Simulation summary

Task: estimate the DFT-r2SCAN result for Al₂Mg₂Ba [#139].
Answer: interband ε2 (0.5 eV) 25, interband ε2 (0.75 eV) 21, interband ε2 (1 eV) 22, interband ε2 (1.25 eV) 15, interband ε2 (1.5 eV) 21 and interband ε2 (2 eV) 17